Q: What does MACE-MPA-0 (machine-learned potential) give for trigonal Mg₂HgS₂Se (P3m1)?
A: The min. optical phonon freq. at Γ (imag. as negative) is 31.05 cm^-1.

Task: estimate the mBJ result for Ba3Sn2 (P43212) (-1.5% uniaxial strain along [001]).
Answer: orientationally averaged effective hole mass (harmonic average) 0.869 m0